First-principles data

Sr6Ca6SnSi5 in P-6 | PET-MAD-S 1.6 (machine-learned potential) | polycrystalline shear modulus in the Voigt-Reuss-Hill approximation: 23.86 GPa | polycrystalline Young's modulus (Hill): 58.80 GPa | maximum zone-centre phonon frequency ω_max of the modelled cell: 233.1 1/cm | ΔE_mix vs. P-62m SrCaSn and P-62m SrCaSi: 2.826 meV per atom | Poisson's ratio (Voigt–Reuss–Hill average): 0.232 | speed of sound (longitudinal, polycrystalline): 4.736 km s⁻¹
Sn₃Sr₂O₈ in C2/m | SevenNet-l3i5 (machine-learned potential) | polycrystalline shear modulus in the Voigt-Reuss-Hill approximation: 41.20 GPa | polycrystalline Young's modulus (Hill): 108.8 GPa | Poisson's ratio (Voigt–Reuss–Hill average): 0.321 | speed of sound (longitudinal, polycrystalline): 5.361 km s⁻¹ | aggregate shear-wave velocity V_S: 2.755 km s⁻¹ | θ_D from elastic constants: 368.3 K
Au₂MgCa in R-3m | PET-OMAD-S (machine-learned potential) | polycrystalline shear modulus in the Voigt-Reuss-Hill approximation: 23.08 GPa | polycrystalline Young's modulus (Hill): 59.06 GPa | elastic stiffness constant C11: 112.2 GPa | elastic stiffness constant C12: 52.54 GPa | elastic stiffness constant C13: 30.71 GPa | elastic stiffness constant C33: 35.51 GPa
LaRb₂CsF₆ in C2/m | PET-MAD-S 1.6 (machine-learned potential) | polycrystalline shear modulus in the Voigt-Reuss-Hill approximation: 8.13 GPa | polycrystalline Young's modulus (Hill): 22.08 GPa | Poisson's ratio (Voigt–Reuss–Hill average): 0.358 | speed of sound (longitudinal, polycrystalline): 3.099 km s⁻¹ | aggregate shear-wave velocity V_S: 1.457 km s⁻¹ | θ_D from elastic constants: 168.9 K
Zn₂Hg₄CdMgTe₈ in Cm | PET-MAD-S 1.6 (machine-learned potential) | polycrystalline shear modulus in the Voigt-Reuss-Hill approximation: 12.23 GPa | polycrystalline Young's modulus (Hill): 33.27 GPa | maximum zone-centre phonon frequency ω_max of the modelled cell: 262.1 1/cm | ΔE_mix vs. P3m1 CdHg₂ZnTe₄ and P3m1 MgHg₂ZnTe₄: -0.733 meV per atom | Poisson's ratio (Voigt–Reuss–Hill average): 0.360 | speed of sound (longitudinal, polycrystalline): 2.942 km s⁻¹
SnGa₂MgAs₄ in I-42m | SevenNet-l3i5+D3(BJ) (machine-learned potential) | polycrystalline shear modulus in the Voigt-Reuss-Hill approximation: 18.56 GPa | polycrystalline Young's modulus (Hill): 50.13 GPa | elastic stiffness constant C11: 72.27 GPa | elastic stiffness constant C12: 46.00 GPa | elastic stiffness constant C13: 47.51 GPa | elastic stiffness constant C33: 77.58 GPa
YS₂ in P2₁/c | PET-MAD-S 1.6 (machine-learned potential) | polycrystalline shear modulus in the Voigt-Reuss-Hill approximation: 43.93 GPa | polycrystalline Young's modulus (Hill): 112.2 GPa | Poisson's ratio (Voigt–Reuss–Hill average): 0.277 | speed of sound (longitudinal, polycrystalline): 5.833 km s⁻¹ | aggregate shear-wave velocity V_S: 3.237 km s⁻¹ | θ_D from elastic constants: 394.1 K
VMoO5 in Cm | MACE-MPA-0 (machine-learned potential) | polycrystalline shear modulus in the Voigt-Reuss-Hill approximation: 42.88 GPa | polycrystalline Young's modulus (Hill): 110.8 GPa | Poisson's ratio (Voigt–Reuss–Hill average): 0.292 | speed of sound (longitudinal, polycrystalline): 5.942 km s⁻¹ | aggregate shear-wave velocity V_S: 3.221 km s⁻¹ | θ_D from elastic constants: 454.8 K
Bi₂Ca₄AsPO₁₂ in Cm | DFT-PBEsol | polycrystalline shear modulus in the Voigt-Reuss-Hill approximation: 31.73 GPa | polycrystalline Young's modulus (Hill): 82.76 GPa | maximum zone-centre phonon frequency ω_max of the modelled cell: 996.5 1/cm | ΔE_mix vs. Cmc21 Ca₂BiAsO₆ and Cmc21 Ca₂BiPO₆: 1.073 meV per atom | Poisson's ratio (Voigt–Reuss–Hill average): 0.304 | speed of sound (longitudinal, polycrystalline): 4.702 km s⁻¹
In₃Sc₄N₇ in R3 | DFT-PBEsol | polycrystalline shear modulus in the Voigt-Reuss-Hill approximation: 118.8 GPa | polycrystalline Young's modulus (Hill): 296.8 GPa | elastic stiffness constant C11: 368.5 GPa | elastic stiffness constant C12: 120.0 GPa
Ba₂CdAsBi in Cmc2₁ | PET-MAD-S 1.6+D3(BJ) (machine-learned potential) | polycrystalline shear modulus in the Voigt-Reuss-Hill approximation: 20.53 GPa | polycrystalline Young's modulus (Hill): 51.35 GPa | Poisson's ratio (Voigt–Reuss–Hill average): 0.251 | speed of sound (longitudinal, polycrystalline): 3.133 km s⁻¹ | aggregate shear-wave velocity V_S: 1.806 km s⁻¹ | θ_D from elastic constants: 181.8 K
NiPdFe in I4mm | EAM (force field) | polycrystalline shear modulus in the Voigt-Reuss-Hill approximation: 40.51 GPa | polycrystalline Young's modulus (Hill): 111.4 GPa | elastic stiffness constant C11: 224.0 GPa | elastic stiffness constant C12: 97.11 GPa | elastic stiffness constant C13: 143.4 GPa | elastic stiffness constant C33: 147.0 GPa
ZnHgMg₂SeS₃ in Cm | PET-OMat-S (machine-learned potential) | polycrystalline shear modulus in the Voigt-Reuss-Hill approximation: 20.32 GPa | polycrystalline Young's modulus (Hill): 54.12 GPa | maximum zone-centre phonon frequency ω_max of the modelled cell: 329.6 1/cm | ΔE_mix vs. I-42m Mg₂HgZnSe₄ and I-42m Mg₂HgZnS₄: 3.933 meV per atom | Poisson's ratio (Voigt–Reuss–Hill average): 0.332 | speed of sound (longitudinal, polycrystalline): 4.373 km s⁻¹
AlCu₄Ag₂ in R3m | EAM (force field) | polycrystalline shear modulus in the Voigt-Reuss-Hill approximation: 31.75 GPa | polycrystalline Young's modulus (Hill): 87.34 GPa | elastic stiffness constant C11: 163.5 GPa | elastic stiffness constant C12: 90.74 GPa | elastic stiffness constant C13: 87.10 GPa | elastic stiffness constant C33: 197.1 GPa
Mg10Ag12CdPb in C2/m | PET-OMat-S (machine-learned potential) | polycrystalline shear modulus in the Voigt-Reuss-Hill approximation: 21.09 GPa | polycrystalline Young's modulus (Hill): 56.65 GPa | maximum zone-centre phonon frequency ω_max of the modelled cell: 243.0 1/cm | ΔE_mix vs. Immm Mg₅Ag₆Pb and Immm Mg₅Ag₆Cd: 0.392 meV per atom | Poisson's ratio (Voigt–Reuss–Hill average): 0.343 | speed of sound (longitudinal, polycrystalline): 3.620 km s⁻¹
AtCl3 in Cmc21 | PET-MAD-S 1.6+D3(BJ) (machine-learned potential) | polycrystalline shear modulus in the Voigt-Reuss-Hill approximation: 5.08 GPa | polycrystalline Young's modulus (Hill): 13.40 GPa | Poisson's ratio (Voigt–Reuss–Hill average): 0.318
Y7LuC3N in R3m | PET-MAD-S 1.6 (machine-learned potential) | polycrystalline shear modulus in the Voigt-Reuss-Hill approximation: 29.08 GPa | polycrystalline Young's modulus (Hill): 74.04 GPa | maximum zone-centre phonon frequency ω_max of the modelled cell: 489.3 1/cm | ΔE_mix vs. R-3m Y₈C₃N and R-3m Lu₈C₃N: -6.286 meV per atom | Poisson's ratio (Voigt–Reuss–Hill average): 0.273 | speed of sound (longitudinal, polycrystalline): 4.226 km s⁻¹
Zn₃ZrSc in Cmcm | PET-OMat-S (machine-learned potential) | polycrystalline shear modulus in the Voigt-Reuss-Hill approximation: 45.78 GPa | polycrystalline Young's modulus (Hill): 117.1 GPa | Poisson's ratio (Voigt–Reuss–Hill average): 0.279 | speed of sound (longitudinal, polycrystalline): 4.955 km s⁻¹ | aggregate shear-wave velocity V_S: 2.744 km s⁻¹ | θ_D from elastic constants: 346.3 K
In5NP2As2 in Cm | DFT-PBEsol | polycrystalline shear modulus in the Voigt-Reuss-Hill approximation: 30.60 GPa | polycrystalline Young's modulus (Hill): 79.96 GPa | Poisson's ratio (Voigt–Reuss–Hill average): 0.307 | empirically predicted hardness H_V: 4.620 GPa | speed of sound (longitudinal, polycrystalline): 4.454 km s⁻¹ | aggregate shear-wave velocity V_S: 2.352 km s⁻¹
Co₆NiMnB₄ in Amm2 | MACE-MPA-0 (machine-learned potential) | polycrystalline shear modulus in the Voigt-Reuss-Hill approximation: 117.4 GPa | polycrystalline Young's modulus (Hill): 296.1 GPa | maximum zone-centre phonon frequency ω_max of the modelled cell: 521.4 1/cm | ΔE_mix vs. Fmm2 MnCo₃B₂ and Fmm2 NiCo₃B₂: 2.338 meV per atom | Poisson's ratio (Voigt–Reuss–Hill average): 0.260 | speed of sound (longitudinal, polycrystalline): 6.665 km s⁻¹
Sr₅N₂Se₂ in C2/m | MACE-MPA-0 (machine-learned potential) | polycrystalline shear modulus in the Voigt-Reuss-Hill approximation: 22.50 GPa | polycrystalline Young's modulus (Hill): 57.60 GPa | Poisson's ratio (Voigt–Reuss–Hill average): 0.280 | speed of sound (longitudinal, polycrystalline): 4.173 km s⁻¹ | aggregate shear-wave velocity V_S: 2.306 km s⁻¹ | θ_D from elastic constants: 254.3 K
CoTi₃Zr₃Se₂ in P-62m | MACE-MPA-0 (machine-learned potential) | polycrystalline shear modulus in the Voigt-Reuss-Hill approximation: 59.16 GPa | polycrystalline Young's modulus (Hill): 156.2 GPa | elastic stiffness constant C11: 193.5 GPa | elastic stiffness constant C12: 99.72 GPa | elastic stiffness constant C13: 122.5 GPa | elastic stiffness constant C33: 248.4 GPa
Ca2AlNbO6 in P21/c | DFT-PBEsol | polycrystalline shear modulus in the Voigt-Reuss-Hill approximation: 105.9 GPa | polycrystalline Young's modulus (Hill): 266.2 GPa | Poisson's ratio (Voigt–Reuss–Hill average): 0.257 | speed of sound (longitudinal, polycrystalline): 8.504 km s⁻¹ | aggregate shear-wave velocity V_S: 4.863 km s⁻¹
Al₃Ni₄Fe in Cmmm | EAM (force field) (remark: not the ground state) | polycrystalline shear modulus in the Voigt-Reuss-Hill approximation: 43.87 GPa | polycrystalline Young's modulus (Hill): 114.9 GPa | maximum zone-centre phonon frequency ω_max of the modelled cell: 350.0 1/cm | Poisson's ratio (Voigt–Reuss–Hill average): 0.310 | speed of sound (longitudinal, polycrystalline): 5.138 km s⁻¹ | aggregate shear-wave velocity V_S: 2.697 km s⁻¹